Computed values

According to r²SCAN+rVV10, P21/c HfO₂ with N and H substituting for 3.12% and 3.12% of the anions respectively (Hf₃₂O₆₀N₂H₂ periodic cell, no epitaxial constraint, relaxed lattice) (remark: not checked against measurements) has an isotropic aggregate bulk modulus, (K_V + K_R)/2 of 213 GPa and a Hill shear modulus, G_H of 103 GPa.
According to r²SCAN, Al diffusing by the vacancy mechanism in vanadium nitride (No. 187) (from substitutional Al on the N sublattice plus an N vacancy, the most stable pair having Al on an V site) (remark: not checked against measurements; a structure wasn't relaxed in its final electronic state; the host rearranges differently round the pair and the lone vacancy) has a binding energy of the solute–vacancy pair (positive values mean binding) of 0.91 eV.
According to DD-PBE0 on HSE06 geometries, the Sc–vacancy complex (Sc_Ga–V_N) in wurtzite gallium nitride (No. 186) (charge +2, spin 1/2, about Cs symmetry, nucleus: Ga with 4 N at 1.92 to 1.98 Å, 6.35 Å from the atom with the most spin, mean of 2 alike) (remark: rough, as it's sensitive to the k-mesh; the isotropic part lacks core polarization) has a ⁶⁹Ga isotropic hyperfine coupling of 20.9 MHz and an axial hyperfine coupling constant b of ⁶⁹Ga (with A∥ = a + 2b) of 1.45 MHz.
At the HISS level, an O vacancy with 2 Y substituting for 2 adjacent Hf near the monoclinic HfO₂(001)/amorphous SiO₂ interface (0.2 Å from interface 1, on the monoclinic HfO₂ side) (remark: one site in one model; a metastable level in HSE06; the same calculation in HSE06 missed its lab check) shows an E_t − E_V (-1/-2, m-HfO₂) of 3.96 eV.
According to CCSD(T)//ωB97X-D3(BJ), the gas-phase DEA pathway of GeF₄(PH₃) with GeF₄⁻ as the ionic fragment and PH₃ as the neutral fragment (remark: not checked against measurements) has a thermodynamic threshold energy at 0 K of -1.23 eV.
According to rev-vdW-DF2//r²SCAN+rVV10, the etch step *AlCl + Cl2(g) → *AlCl-Cl + Cl (on 1 Al), where Cl is shared with Al (Cl2 splitting its Cl-Cl bond; once the site has reacted with 1 Cl2) on unpassivated AlN(101̄0) surface (supercell cross-section 0.93 nm²) (remark: not checked against measurements; a higher saddle may lie on the way; a lower path may exist; a spin crossing wasn't calculated; the product is barely a minimum; the saddle covers only a later part of the step; the saddle covers only part of the step) has a backward barrier of 0.03 eV.
According to rev-vdW-DF2//r²SCAN+rVV10, the reaction HfH3* + F* + H2(g) → HfH4* + HF(g) at a top Hf atom (originally bonded to 6 F) on amorphous HfOF₂ (1.39 nm^2 surface supercell) (remark: not checked against measurements; one site of one small amorphous model) has a reaction energy of the ligand uptake step of 1.79 eV.
According to r²SCAN on HSE06 geometries, the Ga–Mg complex (Ga_Al–Mg_Al) in theta-alumina (charge +1, spin 1, on the Al site with 4 O at a mean 1.77 Å and the Al site with 6 O at a mean 1.93 Å, about C1 symmetry, nucleus: Al with 4 O at 1.73 to 1.83 Å, 3.56 Å from the atom with the most spin) has a ²⁷Al quadrupolar coupling constant of 8.80 MHz and a site spin magnetisation (Voronoi-cell integration) of -0.004 electrons.